DFT results

C54 TiGe2 (Fddd), +3% uniaxial strain along [100]
functional: DFT-HSE06
calculated band gap: 0.00 eV
measured: unstrained TiGe2 (Fddd): band gap 0 eV (metallic, no gap)